{"formula": "WSi2(001) [I4/mmm] grown on Cu2SiS3(010) [Cc]", "xc": "r²SCAN+rVV10", "shortest distance across [Å]": 2.18, "interface dipole [eV]": -0.421}
{"formula": "Pt3Si(10-1) [C2/m] on top of La2O3(110) [Ia-3]", "xc": "r²SCAN+rVV10 with HSE06 band edges", "remark": "this method failed a lab check: a barrier's change between two metals on one substrate", "electron barrier [eV]": 2.19, "hole barrier [eV]": 2.72}
{"formula": "BaCu4S3(010) [Cmcm] grown on TiO2(101) [I41/amd]", "xc": "r²SCAN+rVV10", "work of separation [J/m²]": 0.927, "shortest distance across [Å]": 2.59, "interface dipole [eV]": -2.48}
{"formula": "ReSi/Ge(001) interface", "xc": "r²SCAN with HSE06 band edges", "electron barrier [eV]": 0.708, "hole barrier [eV]": -0.0556}